Simulation summary

MgCd2Se3 (space group P-3m1), (10-10) surface, 10.3 Å film | DFT (LDA) (remark: doubtful: it includes the strain energy of another functional's geometry) | surface energy σ 0.8 J m⁻²
Y3ZnN(100) surface (space group Cmcm), film thickness 3.5 Å | DFT-r2SCAN | surface energy σ 1.0 J m⁻²
Ca2Rh(111) surface (space group Fm-3m), film thickness 7.9 Å | MS0 (remark: doubtful: it includes the strain energy of another functional's geometry) | surface energy σ 0.5 J m⁻²
Ta5Mo2(0001) surface (space group R-3m), film thickness 6.5 Å | DFT-r2SCAN | surface energy σ 3.6 J m⁻²